First-principles data

According to RPBE ΔSCF on r2SCAN+rVV10 geometries, a C atom (in C2H6Al; bonded to 3 H and Al) of the adsorbed product of the step AlMe3 → AlMe2* + Me* on clean Cu(100) (adsorbed at an areal density of 0.99/nm²) (remark: not checked against measurements; the product may have lower forms) has a C 1s CLS (reference: C bonded to 3 H and Al in TMAl gas, WF of the adsorbate-free surface added) of -1.69 eV.
At the r2SCAN ΔSCF on r2SCAN+rVV10 geometries level, a C atom (in C2H6N; bonded to 3 H and N, and to Ta of the surface; one of 2 alike) of reacted SiMe2(NMe2)2 (split into C4H12NSi (on Ta) and C2H6N (on Ta)) on bare θ-TaN(0001), ending in Ta (adsorbed at an areal density of 1.12/nm²) (remark: not checked against measurements; the surface is metastable, as it has a lower form; other products may be lower) shows a work-function-corrected C 1s BE shift (adsorbate-free surface Φ added) relative to C bonded to 3 H and N in gas-phase Me2Si(NMe2)2 of -0.16 eV, an initial-state part of the C 1s shift (relative to C bonded to 3 H and N in gaseous SiMe2(NMe2)2, after adding the adsorbate-free surface's work function) of 2.80 eV and a final-state (screening) part of the C 1s shift (relative to C bonded to 3 H and N in gaseous SiMe2(NMe2)2, after adding the adsorbate-free surface's work function) of -2.96 eV.
According to r2SCAN ΔSCF on r2SCAN+rVV10 geometries, a C atom (bonded to H and 2 C, and to Ru of the surface; C-C 1.44 to 1.45 Å, C-surface Ru 2.42 Å) of intact adsorbed Mo(C6H6)2 on clean Ru(0001) (adsorbed at an areal density of 0.99/nm²) (remark: not checked against measurements; partly dissociated, with a bond stretched by over 18%; at best metastable, as a reacted form is lower) has a core-level C 1s binding-energy shift (relative to C bonded to H, 2 C and Mo in gaseous Mo(C6H6)2, after adding the adsorbate-free surface's work function) of -0.38 eV, an initial-state part of the C 1s shift (relative to C bonded to H, 2 C and Mo in gaseous Mo(C6H6)2, after adding the adsorbate-free surface's work function) of 2.12 eV and a final-state (screening) part of the C 1s shift (relative to C bonded to H, 2 C and Mo in gaseous Mo(C6H6)2, after adding the adsorbate-free surface's work function) of -2.50 eV.
According to r2SCAN ΔSCF on r2SCAN+rVV10 geometries, a C atom (in CH3O; bonded to 3 H and O) of reacted MeOH (split into CH3O (on Zr) and H (on O)) on pristine monoclinic ZrO2(001) (adsorbed at an areal density of 0.93/nm²) (remark: not checked against measurements; the surface is metastable, as it has a lower form; other products may be lower) has a C 1s ΔBE vs. C bonded to 3 H and O in MeOH gas of -0.80 eV, an initial-state part of the C 1s shift (relative to C bonded to 3 H and O in gaseous MeOH) of 0.84 eV and a final-state (screening) part of the C 1s shift (relative to C bonded to 3 H and O in gaseous MeOH) of -1.64 eV.
At the PBEsol ΔSCF on r2SCAN+rVV10 geometries level, a C atom (in a molecule with no bond to the surface; bonded to 4 C; C-C 1.51 to 1.54 Å) of intact adsorbed 2,2,6,6-tetramethyl-3,5-heptanedione (enol) on hydroxylated α-Al2O3(0001) slab carrying 15.3 bridging OH groups per square nanometer of surface (adsorbed at an areal density of 0.73/nm²) (remark: not checked against measurements) shows a core-level C 1s binding-energy shift (relative to C bonded to 4 C in gaseous Hthd, 1.51, 1.53, 1.54 and 1.54 Å from its heavy neighbours) of -0.35 eV.
According to PBEsol ΔSCF on r2SCAN+rVV10 geometries, a C atom (in C2H6Ga; bonded to 3 H and Ga) of the adsorbed product of the step GaMe3 → GaMe2* + Me* on clean W(110) (adsorbed at an areal density of 0.88/nm²) (remark: not checked against measurements; the product may have lower forms) has a C 1s CLS (ref.: C bonded to 3 H and Ga in GaMe3 gas, WF of adsorbate-free surface added) of -1.23 eV.
At the CCSD(T) with a fixed core hole on r2SCAN+rVV10 geometries level, a C atom (bonded to H and C; one of 2 alike) of gaseous acetylene (C2H2) (isolated molecule) shows a C 1s CLS relative to C coordinated to 4 H in an isolated CH4 molecule of 0.47 eV.
According to PBEsol ΔSCF on r2SCAN+rVV10 geometries, a C atom (in CO; bonded to O, and to 3 Co of the surface) of reacted COS (split into CO (on Co) and S (on Co)) on clean Co(0001) (adsorbed at an areal density of 1.19/nm²) (remark: not checked against measurements; other products may be lower) has a C 1s CLS with the bare substrate's work function added, vs. gaseous COS (C site bonded to O and S) of -4.81 eV.
At the RPBE ΔSCF on r2SCAN+rVV10 geometries level, a C atom (bonded to 2 F, and to N and Ti of the surface) of intact adsorbed CF2 on bare TiN(100) (coverage 0.86 per nm²) (remark: not checked against measurements) shows a C 1s BE shift from C with 2 bonded F neighbors in CF2 vapor (WF of the adsorbate-free surface added) of -7.37 eV.
According to r2SCAN ΔSCF on r2SCAN+rVV10 geometries, a C atom (in C2H3O2; bonded to 2 O and C) of the adsorbed product of the step OH* + AcOH → OAc* + H2O on hydroxylated (001) surface of anatase TiO2 with 4.7 terminal OH groups per nm² (adsorbed at an areal density of 0.78/nm²) (remark: not checked against measurements; the real surface's full reconstruction is left out; the product may have lower forms; less sure, as electrons probably drifted into a level that the hole pulls down) has a C 1s binding energy minus that of C bonded to 2 O and C in gaseous AcOH of -0.94 eV and a relaxation contribution to the C 1s chemical shift, referenced to carbon bonded to 2 O and one C in the free AcOH molecule of -1.94 eV.
At the HSE06 ΔSCF on r2SCAN+rVV10 geometries level, a C atom (in C4H12N2Zr; bonded to 3 H and N; one of 4 alike) of the adsorbed product of the step O-H* + O-Zr(NMe2)3* → (O)2Zr(NMe2)2* + HNMe2 (earlier: Zr(NMe2)4 binds at O-H and loses NMe2 as HNMe2) on amorphous SiO2 with 4.1 OH per nm² (coverage 0.69 per nm²) (remark: not checked against measurements; one small patch, and a learned potential made the glass; the surface is metastable, as it has a lower form; the product may have lower forms) shows a core-electron binding-energy shift, C 1s, relative to C bonded to 3 H and N in Zr(NMe2)4 gas, averaged over 8 such sites of 0.27 eV.
According to r2SCAN ΔSCF on r2SCAN+rVV10 geometries, a C atom (in C6H5CoO; bonded to O and Co, and to 3 Ni of the surface) of the adsorbed product of the step CoCp(CO)2 → Co(C5H5)(CO)* + CO* on bare Ni(111) (coverage 1.20 per nm²) (remark: not checked against measurements; the product may have lower forms) has a C 1s CLS (ref. C bonded to O and Co in gaseous Co(C5H5)(CO)2, work function of the adsorbate-free surface added) of -2.69 eV, an initial-state part of the C 1s shift (relative to C bonded to O and Co in gaseous CoCp(CO)2, after adding the adsorbate-free surface's work function) of 0.54 eV and a final-state (screening) part of the C 1s shift (relative to C bonded to O and Co in gaseous CoCp(CO)2, after adding the adsorbate-free surface's work function) of -3.23 eV.